First-principles data

formula	system	theory	remark	etch product desorption energy [eV]
fluorinated monoclinic ZrO2(-111), with 18.0 F per nm²	reaction Zr(hfac)3* + F* → Zr vacancy + ZrF(hfac)3(g) at a top Zr atom (originally bonded to already come out onto the surface, 6.4 Å from its site, and has 6 F), in a rebuilt form of the surface, 1.33 nm² cell	rev-vdW-DF2//r2SCAN+rVV10	not checked against measurements; crowded by its periodic images; the surface has many rebuilt forms, and lower ones may exist; the surface is metastable, as it has a lower form	2.36
α-AlF$_3$(01$\bar{1}$2) with one extra AlF$_3$ formula unit	reaction Al(acac)3* → Al(acac)3(g) at the added Al atom (originally bonded to 5 F), 1.92 nm² surface cell	RPBE//r2SCAN+rVV10	not checked against measurements; a state may be metastable; crowded by its periodic images	-0.01
β-ZrF4(-111)	reaction Zr(hfac)* + 3 F* → Zr vacancy + ZrF3(hfac)(g) at a top Zr atom (originally bonded to 6 F), 1.80 nm² cell	HSE06-D3(BJ)//r2SCAN+rVV10	not checked against measurements	2.51
bare (111) facet of bixbyite-structured In$_2$O$_3$	reaction InCl3(NH3)2* + 3 H* (on O) → In vacancy holding 3 H + InCl3(NH3)2(g) at a top In atom (originally bonded to 5 O), 1.78 nm² surface cell	HSE06-D3(BJ)//r2SCAN+rVV10	not checked against measurements	3.35